## In6Te5S (Cm)
HSE06+D3(BJ) results
direction-averaged hole mass mh (harmonic mean): 0.222 m_e
GH: 16.09 GPa
isotropic Young's modulus in the Voigt–Reuss–Hill (VRH) scheme: 40.61 GPa
maximum zone-centre phonon frequency ω_max of the modelled cell: 276.4 cm-1
mixing energy relative to InTe and InS in the R-3m structure: 11.83 meV per atom
ν (Hill average): 0.262

## ordered GaP0.75Sb0.25 (Amm2), at the lattice parameters of In4P3Sb
GFN1-xTB (tight binding) results
remark: without LO-TO splitting
top zone-centre optical mode: 235 cm-1